First-principles data

When Ca2NiN2 (I4/mmm) (+2.4% shear strain between [001] and [110]) is calculated with HSE06, the calculated band gap is 2.47 eV. We ran r²SCAN on LiNbO3-type zinc metagermanate (R3c) and found that its onset of strong absorption (10 per μm) is 4.182 eV, its reflectance at 589 nm is 12.43 %, its refractive index at 589 nm is 2.089, its extinction coefficient at 589 nm is 0.000, its refractive index at 193 nm is 2.272 and its extinction coefficient at 193 nm is 0.513.